First-principles data

A gain peak (mostly the antisymmetric N-C stretch of CH3 bonded to N) in the infrared difference spectrum (after less before, reacting groups only, field normal to the surface, 20 cm-1 line width) of the step SiMe3(NMe2) → SiMe3* + NMe2* on m-HfO2(-111) surface without adsorbates (1.3 nm² per periodic cell) was studied in r2SCAN+rVV10 (remark: such values missed their lab check in r2SCAN+rVV10; the product may have lower forms), where its wave number (harmonic) equals 1041 cm⁻¹. Within transition-state theory on HSE06-D3(BJ)//r2SCAN+rVV10, the reaction WF6 → WF5* + F* (dissociative adsorption) on bare siloxane-terminated α-quartz SiO2(0001) (A_cell = 1.44 nm²) (remark: r2SCAN+rVV10 missed its lab check on barriers; may be largely strain) is found to have a lg(r/s⁻¹) per vacant site for reaction from the gas phase at 100 °C and 1 Torr of -32.3, a lg(r/s⁻¹) per vacant site for reaction from the gas phase at 200 °C and 1 Torr of -25.3, a lg(r/s⁻¹) per vacant site for reaction from the gas phase at 300 °C and 1 Torr of -20.7, a lg(r/s⁻¹) per vacant site for reaction from the gas phase at 400 °C and 1 Torr of -17.4, a log10 surface reaction rate constant (s⁻¹, from the adsorbed state, 100 °C) of -25.4 and a log10 surface reaction rate constant (s⁻¹, from the adsorbed state, 200 °C) of -17.6.